r²SCAN gives an O vacancy with added H near the interface of amorphous HfO2 on amorphous SiO2 (2.0 Å into the amorphous HfO2 from interface 1) (remark: one site in one model; includes a wider rearrangement of the stack; not checked against measurements) a binding energy versus interstitial H 3.8 Å into amorphous HfO2, positive if bound, n-type limit with E_F at the a-HfO2 CBM of -0.32 eV.